amorphous In-Ga-Zn-O (In:Ga:Zn = 2:1:3), O atom (bonded to 2 In and 2 Zn; 3.07 Å from the defect) at an O vacancy with one H 3.7 Å away (charge +1; as H on metal; the missing O was bonded to 3 In and 2 Zn; the metals nearest to the vacant site are Zn at 2.2 Å, In at 2.2 Å, In at 2.3 Å, In at 2.5 Å and Zn at 2.5 Å) | DFT (r2SCAN) (remark: not checked against measurements; a learned potential made the glass; without the cell's charged background, about 0.2 eV higher per unit of positive charge; with the core hole its sign may differ) | initial-state O 1s binding-energy shift (relative to its element's mean in the defect-free film): 0.35 eV | initial-state O 1s binding-energy shift (relative to the same atom without the defect): 0.19 eV
low-density a-InGaZnO4 (ρ = 5.24 g/cm³), O atom (bonded to 1 Ga and 2 Zn; 3.14 Å from the defect) at an O vacancy (charge +2; the missing O was bonded to 1 In, 1 Ga and 1 Zn; nearest metals Ga at 2.4 Å, In at 2.5 Å, Zn at 2.6 Å, Ga at 2.8 Å and Zn at 3.3 Å) | DFT (r2SCAN) (remark: not checked against measurements; a learned potential made the glass; without the cell's charged background, about 0.2 eV higher per unit of positive charge; with the core hole its sign may differ) | initial-state O 1s binding-energy shift (relative to its element's mean in the defect-free film): 0.37 eV | initial-state O 1s binding-energy shift (relative to the same atom without the defect): 0.30 eV
amorphous Ga-Zn oxide (Ga:Zn = 2:1), O atom (bonded to 2 Ga and 1 Zn; 2.64 Å from the defect) at an O vacancy holding two H (charge 0; as two H on metals; the missing O was bonded to 3 Ga; nearest metals Ga at 1.8 Å, Ga at 2.1 Å, Ga at 2.2 Å, Zn at 3.4 Å and Ga at 3.5 Å) | DFT (r2SCAN) (remark: not checked against measurements; a learned potential made the glass; with the core hole its sign may differ) | initial-state O 1s binding-energy shift (relative to its element's mean in the defect-free film): 0.39 eV | initial-state O 1s binding-energy shift (relative to the same atom without the defect): 0.28 eV
amorphous indium zinc oxide with an atomic In:Zn ratio of 2:1, O atom (bonded to 3 In and 1 Zn; 3.06 Å from the defect) at an O vacancy (charge +2; the missing O was bonded to 4 In and 1 Zn; nearest metals In at 2.3 Å, In at 2.3 Å, Zn at 2.4 Å, In at 2.4 Å and In at 2.5 Å) | DFT (r2SCAN) (remark: not checked against measurements; a learned potential made the glass; without the cell's charged background, about 0.2 eV higher per unit of positive charge; with the core hole its sign may differ) | initial-state O 1s binding-energy shift (relative to its element's mean in the defect-free film): 0.81 eV | initial-state O 1s binding-energy shift (relative to the same atom without the defect): 0.53 eV
amorphous In-Ga-Zn-O (In:Ga:Zn = 10:1:1), O atom (bonded to 2 In and 1 Ga; 2.55 Å from the defect) at an O vacancy holding one H (charge +1; as H on metal; the missing O was bonded to 1 In, 1 Ga and 1 Zn; nearest metals Ga at 1.8 Å, Zn at 2.0 Å, In at 2.2 Å, In at 3.3 Å and In at 3.7 Å) | DFT (r2SCAN) (remark: not checked against measurements; a learned potential made the glass; the structure isn't a minimum in HSE06; without the cell's charged background, about 0.2 eV higher per unit of positive charge; with the core hole its sign may differ) | initial-state O 1s binding-energy shift (relative to its element's mean in the defect-free film): -0.37 eV | initial-state O 1s binding-energy shift (relative to the same atom without the defect): 0.31 eV
amorphous gallium zinc oxide with an atomic Ga:Zn ratio of 1:5, O atom (bonded to 4 Zn; 3.32 Å from the defect) at interstitial H (charge -1; as H on metal; nearest metals Zn at 1.6 Å, Zn at 1.7 Å, Zn at 2.7 Å, Zn at 2.9 Å and Zn at 3.0 Å) | DFT (r2SCAN) (remark: not checked against measurements; a learned potential made the glass; usually not the lowest form at this charge; includes a lasting rearrangement of the glass; without the cell's charged background, about 0.2 eV higher per unit of positive charge; with the core hole its sign may differ) | initial-state O 1s binding-energy shift (relative to its element's mean in the defect-free film): -0.67 eV | initial-state O 1s binding-energy shift (relative to the same atom without the defect): -0.25 eV
amorphous Ga-Zn oxide (Ga:Zn = 1:1), O atom (bonded to 1 Ga and 3 Zn; 3.81 Å from the defect) at interstitial H (charge -1; as a hydroxyl; nearest metals Ga at 2.5 Å, Zn at 2.6 Å, Zn at 2.8 Å, Zn at 2.8 Å and Ga at 3.1 Å) | DFT (r2SCAN) (remark: not checked against measurements; a learned potential made the glass; metals trap two of the electrons; includes a lasting rearrangement of the glass; without the cell's charged background, about 0.2 eV higher per unit of positive charge; with the core hole its sign may differ) | initial-state O 1s binding-energy shift (relative to its element's mean in the defect-free film): 0.25 eV | initial-state O 1s binding-energy shift (relative to the same atom without the defect): -0.17 eV
amorphous In-Ga-Zn-O (In:Ga:Zn = 1:4:1), O atom (bonded to 3 Ga; 2.80 Å from the defect) at interstitial H (charge -1; as a hydroxyl; nearest metals Ga at 2.3 Å, Ga at 2.4 Å, Ga at 2.6 Å, Ga at 2.7 Å and Ga at 2.8 Å) | DFT (r2SCAN) (remark: not checked against measurements; a learned potential made the glass; metals trap two of the electrons, and in HSE06 such forms are almost never as stable as charge +1; includes a lasting rearrangement of the glass; without the cell's charged background, about 0.2 eV higher per unit of positive charge; with the core hole its sign may differ) | initial-state O 1s binding-energy shift (relative to its element's mean in the defect-free film): -0.53 eV | initial-state O 1s binding-energy shift (relative to the same atom without the defect): -0.02 eV
amorphous In-Ga oxide (In:Ga = 2:1), O atom (bonded to 1 In and 2 Ga; 2.91 Å from the defect) at an O vacancy (charge 0; the missing O was bonded to 2 In and 2 Ga; nearest metals Ga at 1.6 Å, In at 2.1 Å, Ga at 2.2 Å, In at 2.4 Å and Ga at 3.4 Å) | DFT (r2SCAN) (remark: not checked against measurements; a learned potential made the glass; the structure isn't a minimum in HSE06; with the core hole its sign may differ) | initial-state O 1s binding-energy shift (relative to its element's mean in the defect-free film): -0.31 eV | initial-state O 1s binding-energy shift (relative to the same atom without the defect): -0.03 eV
amorphous indium gallium oxide with an atomic In:Ga ratio of 3:1, O atom (bonded to 1 In and 2 Ga; 2.84 Å from the defect) at an O vacancy with one H 3.6 Å away (charge -1; as H on metal; the missing O was bonded to 3 In and 1 Ga; the metals nearest to the vacant site are Ga at 1.3 Å, In at 1.7 Å, In at 2.6 Å, In at 2.6 Å and In at 3.7 Å) | DFT (r2SCAN) (remark: not checked against measurements; a learned potential made the glass; metals trap two of the electrons, and in HSE06 such forms are almost never as stable as charge +1; without the cell's charged background, about 0.2 eV higher per unit of positive charge; with the core hole its sign may differ) | initial-state O 1s binding-energy shift (relative to its element's mean in the defect-free film): 0.28 eV | initial-state O 1s binding-energy shift (relative to the same atom without the defect): -0.06 eV
amorphous indium gallium oxide with an atomic In:Ga ratio of 1:1, O atom (bonded to 3 Ga; 3.21 Å from the defect) at an O vacancy holding two H (charge 0; as two H on metals; the missing O was bonded to 2 In and 1 Ga; nearest metals Ga at 1.7 Å, In at 2.2 Å, In at 2.2 Å, In at 3.6 Å and Ga at 3.7 Å) | DFT (r2SCAN) (remark: not checked against measurements; a learned potential made the glass; with the core hole its sign may differ) | initial-state O 1s binding-energy shift (relative to its element's mean in the defect-free film): 0.91 eV | initial-state O 1s binding-energy shift (relative to the same atom without the defect): 0.00 eV
Ga2O3 in the amorphous phase, O atom (bonded to 3 Ga; 3.01 Å from the defect) (the lower in shift of 2 such) at an O vacancy holding one H (charge -1; as H on metal; the missing O was bonded to 3 Ga; nearest metals Ga at 1.7 Å, Ga at 1.7 Å, Ga at 2.0 Å, Ga at 3.3 Å and Ga at 3.3 Å) | DFT (r2SCAN) (remark: not checked against measurements; a learned potential made the glass; metals trap two of the electrons; without the cell's charged background, about 0.2 eV higher per unit of positive charge; with the core hole its sign may differ) | initial-state O 1s binding-energy shift (relative to its element's mean in the defect-free film): -0.66 eV | initial-state O 1s binding-energy shift (relative to the same atom without the defect): -0.45 eV
amorphous In-Ga-Zn oxide (In:Ga:Zn = 1:3:6), O atom (bonded to 2 In, 1 Ga and 1 Zn; 2.70 Å from the defect) at an O vacancy holding one H (charge -1; as H on metal; the missing O was bonded to 3 In and 1 Zn; nearest metals In at 2.1 Å, Zn at 2.3 Å, In at 2.4 Å, In at 2.4 Å and In at 3.1 Å) | DFT (r2SCAN) (remark: not checked against measurements; a learned potential made the glass; it may ionize in a larger cell; metals trap two of the electrons, and in HSE06 such forms are almost never as stable as charge +1; without the cell's charged background, about 0.2 eV higher per unit of positive charge; with the core hole its sign may differ) | initial-state O 1s binding-energy shift (relative to its element's mean in the defect-free film): -0.11 eV | initial-state O 1s binding-energy shift (relative to the same atom without the defect): -0.07 eV
amorphous In-Ga-Zn-O (In:Ga:Zn = 3:1:2), O atom (bonded to 3 In and 1 Ga; 2.83 Å from the defect) at an O vacancy holding two H (charge 0; as two H on metals; the missing O was bonded to 1 In and 2 Zn; nearest metals Zn at 2.0 Å, In at 2.0 Å, Zn at 2.3 Å, In at 3.2 Å and Ga at 3.5 Å) | DFT (r2SCAN) (remark: not checked against measurements; a learned potential made the glass; with the core hole its sign may differ) | initial-state O 1s binding-energy shift (relative to its element's mean in the defect-free film): 0.42 eV | initial-state O 1s binding-energy shift (relative to the same atom without the defect): 0.01 eV
amorphous indium zinc oxide with an atomic In:Zn ratio of 5:1, O atom (bonded to 3 In and 1 Zn; 3.88 Å from the defect) at an O vacancy with one H 4.1 Å away (charge +1; as H on metal; the missing O was bonded to 4 In; the metals nearest to the vacant site are In at 2.2 Å, In at 2.3 Å, In at 2.5 Å, In at 2.7 Å and Zn at 2.9 Å) | DFT (r2SCAN) (remark: not checked against measurements; a learned potential made the glass; without the cell's charged background, about 0.2 eV higher per unit of positive charge; with the core hole its sign may differ) | initial-state O 1s binding-energy shift (relative to its element's mean in the defect-free film): 0.20 eV | initial-state O 1s binding-energy shift (relative to the same atom without the defect): 0.05 eV
amorphous In-Ga-Zn-O (In:Ga:Zn = 2:1:1), O atom (bonded to 1 In and 2 Ga; 2.98 Å from the defect) at an O vacancy holding one H (charge +1; as H on metal; the missing O was bonded to 1 In and 2 Ga; nearest metals Ga at 1.7 Å, Ga at 2.2 Å, In at 2.3 Å, In at 3.0 Å and Zn at 3.4 Å) | DFT (r2SCAN) (remark: not checked against measurements; a learned potential made the glass; without the cell's charged background, about 0.2 eV higher per unit of positive charge; with the core hole its sign may differ) | initial-state O 1s binding-energy shift (relative to its element's mean in the defect-free film): 0.01 eV | initial-state O 1s binding-energy shift (relative to the same atom without the defect): 0.05 eV
amorphous In-Ga-Zn-O (In:Ga:Zn = 5:1:6), O atom (bonded to 2 In and 2 Zn; 3.18 Å from the defect) at an O vacancy holding two H (charge +2; as one H on metal and a hydroxyl; the missing O was bonded to 1 In and 2 Zn; nearest metals Zn at 1.9 Å, Zn at 2.0 Å, In at 2.2 Å, Zn at 2.7 Å and Zn at 3.1 Å) | DFT (r2SCAN) (remark: not checked against measurements; a learned potential made the glass; without the cell's charged background, about 0.2 eV higher per unit of positive charge; with the core hole its sign may differ) | initial-state O 1s binding-energy shift (relative to its element's mean in the defect-free film): 0.19 eV | initial-state O 1s binding-energy shift (relative to the same atom without the defect): -0.15 eV
amorphous In-Ga-Zn-O (In:Ga:Zn = 4:1:1), O atom (bonded to 2 In and 1 Ga; 2.61 Å from the defect) at an O vacancy with one H 2.5 Å away (charge -1; as H on metal; the missing O was bonded to 4 In; the metals nearest to the vacant site are In at 1.9 Å, In at 2.0 Å, In at 2.0 Å, In at 2.4 Å and In at 3.7 Å) | DFT (r2SCAN) (remark: not checked against measurements; a learned potential made the glass; the structure isn't a minimum in HSE06; it may ionize in a larger cell; metals trap two of the electrons, and in HSE06 such forms are almost never as stable as charge +1; includes a lasting rearrangement of the glass; without the cell's charged background, about 0.2 eV higher per unit of positive charge; with the core hole its sign may differ) | initial-state O 1s binding-energy shift (relative to its element's mean in the defect-free film): 0.08 eV | initial-state O 1s binding-energy shift (relative to the same atom without the defect): -0.33 eV
amorphous In-Ga-Zn-O (In:Ga:Zn = 1:1:4), O atom (of a hydroxyl; neighbours Zn at 2.05 Å (which has 4 O), Zn at 2.12 Å (5 O), Zn at 2.13 Å (5 O); H at 0.965 Å; 0.97 Å from the defect) at interstitial H (charge -1; as a hydroxyl; nearest metals Zn at 2.5 Å, Zn at 2.5 Å, In at 2.7 Å, Zn at 2.7 Å and Zn at 2.8 Å) | DFT (r2SCAN) (remark: not checked against measurements; a learned potential made the glass; metals trap two of the electrons, and in HSE06 such forms are almost never as stable as charge +1; includes a lasting rearrangement of the glass; without the cell's charged background, about 0.2 eV higher per unit of positive charge; with the core hole its sign may differ) | initial-state O 1s binding-energy shift (relative to its element's mean in the defect-free film): 0.38 eV | initial-state O 1s binding-energy shift (relative to the same atom without the defect): 0.63 eV
amorphous indium gallium oxide with an atomic In:Ga ratio of 1:5, O atom (bonded to 3 Ga; 3.19 Å from the defect) at an O vacancy (charge +2; the missing O was bonded to 1 In and 2 Ga; nearest metals Ga at 2.1 Å, Ga at 2.4 Å, In at 2.5 Å, Ga at 3.6 Å and Ga at 3.6 Å) | DFT (r2SCAN) (remark: not checked against measurements; a learned potential made the glass; includes a lasting rearrangement of the glass; without the cell's charged background, about 0.2 eV higher per unit of positive charge; with the core hole its sign may differ) | initial-state O 1s binding-energy shift (relative to its element's mean in the defect-free film): 0.17 eV | initial-state O 1s binding-energy shift (relative to the same atom without the defect): 0.26 eV
amorphous In-Ga-Zn oxide (In:Ga:Zn = 5:1:3), O atom (neighbours Zn at 1.93 Å (which has 4 O), Zn at 1.98 Å (4 O), Zn at 2.00 Å (4 O), In at 2.35 Å (5 O); 3.05 Å from the defect) at an O vacancy holding one H (charge +1; as H on metal; the missing O was bonded to 3 In and 1 Zn; nearest metals Zn at 1.9 Å, In at 2.1 Å, In at 2.2 Å, In at 2.8 Å and Zn at 3.0 Å) | DFT (r2SCAN) (remark: not checked against measurements; a learned potential made the glass; without the cell's charged background, about 0.2 eV higher per unit of positive charge; with the core hole its sign may differ) | initial-state O 1s binding-energy shift (relative to its element's mean in the defect-free film): -0.24 eV | initial-state O 1s binding-energy shift (relative to the same atom without the defect): 0.32 eV
amorphous In-Ga-Zn-O (In:Ga:Zn = 2:1:2), O atom (bonded to 2 In, 1 Ga and 1 Zn; 3.81 Å from the defect) at interstitial H (charge +1; as a hydroxyl; nearest metals Ga at 2.4 Å, Zn at 2.4 Å, Ga at 2.9 Å, Zn at 3.0 Å and In at 3.3 Å) | DFT (r2SCAN) (remark: not checked against measurements; a learned potential made the glass; without the cell's charged background, about 0.2 eV higher per unit of positive charge; with the core hole its sign may differ) | initial-state O 1s binding-energy shift (relative to its element's mean in the defect-free film): 0.04 eV | initial-state O 1s binding-energy shift (relative to the same atom without the defect): 0.09 eV
amorphous In-Ga-Zn-O (In:Ga:Zn = 3:1:1), O atom (bonded to 3 In and 1 Zn; 2.99 Å from the defect) at an O vacancy with one H 2.7 Å away (charge -1; as H on metal; the missing O was bonded to 2 In and 1 Ga; the metals nearest to the vacant site are In at 1.5 Å, Ga at 1.7 Å, In at 2.9 Å, Zn at 3.2 Å and In at 3.3 Å) | DFT (r2SCAN) (remark: not checked against measurements; a learned potential made the glass; metals trap two of the electrons, and in HSE06 such forms are almost never as stable as charge +1; includes a lasting rearrangement of the glass; without the cell's charged background, about 0.2 eV higher per unit of positive charge; with the core hole its sign may differ) | initial-state O 1s binding-energy shift (relative to its element's mean in the defect-free film): -0.07 eV | initial-state O 1s binding-energy shift (relative to the same atom without the defect): -0.01 eV
amorphous indium zinc oxide with an atomic In:Zn ratio of 1:3, O atom (bonded to 1 In and 3 Zn; to 1 In and 2 Zn without the defect; 2.85 Å from the defect) at an O vacancy (charge +2; the missing O was bonded to 4 Zn; nearest metals Zn at 2.2 Å, Zn at 2.4 Å, Zn at 2.5 Å, Zn at 2.8 Å and Zn at 3.5 Å) | DFT (r2SCAN) (remark: not checked against measurements; a learned potential made the glass; without the cell's charged background, about 0.2 eV higher per unit of positive charge; with the core hole its sign may differ) | initial-state O 1s binding-energy shift (relative to its element's mean in the defect-free film): 0.09 eV | initial-state O 1s binding-energy shift (relative to the same atom without the defect): 0.33 eV
amorphous In-Ga-Zn-O (In:Ga:Zn = 1:2:1), O atom (neighbours Ga at 1.85 Å (which has 4 O), Ga at 1.87 Å (4 O), Zn at 1.92 Å (3 O); 2.66 Å from the defect) at an O vacancy holding one H (charge +1; as H on metal; the missing O was bonded to 2 In, 1 Ga and 1 Zn; nearest metals Zn at 2.0 Å, In at 2.2 Å, In at 2.3 Å, Ga at 2.5 Å and In at 3.3 Å) | DFT (r2SCAN) (remark: not checked against measurements; a learned potential made the glass; without the cell's charged background, about 0.2 eV higher per unit of positive charge; with the core hole its sign may differ) | initial-state O 1s binding-energy shift (relative to its element's mean in the defect-free film): 0.29 eV | initial-state O 1s binding-energy shift (relative to the same atom without the defect): 0.41 eV
amorphous gallium zinc oxide with an atomic Ga:Zn ratio of 5:1, O atom (bonded to 3 Ga; 2.64 Å from the defect) at interstitial H (charge -1; as H on metal; nearest metals Ga at 1.6 Å, Zn at 1.9 Å, Ga at 3.0 Å, Ga at 3.2 Å and Ga at 3.2 Å) | DFT (r2SCAN) (remark: not checked against measurements; a learned potential made the glass; usually not the lowest form at this charge; without the cell's charged background, about 0.2 eV higher per unit of positive charge; with the core hole its sign may differ) | initial-state O 1s binding-energy shift (relative to its element's mean in the defect-free film): 0.41 eV | initial-state O 1s binding-energy shift (relative to the same atom without the defect): 0.19 eV
amorphous In-Ga-Zn oxide (In:Ga:Zn = 3:2:1), O atom (neighbours Ga at 1.93 Å (which has 4 O), In at 2.18 Å (6 O), In at 2.26 Å (4 O), In at 2.27 Å (6 O); 2.56 Å from the defect) at an O vacancy (charge 0; the missing O was bonded to 2 In and 1 Ga; nearest metals In at 1.5 Å, In at 1.8 Å, Ga at 2.2 Å, In at 3.6 Å and Ga at 3.7 Å) | DFT (r2SCAN) (remark: not checked against measurements; a learned potential made the glass; the structure isn't a minimum in HSE06; with the core hole its sign may differ) | initial-state O 1s binding-energy shift (relative to its element's mean in the defect-free film): 0.07 eV | initial-state O 1s binding-energy shift (relative to the same atom without the defect): 0.70 eV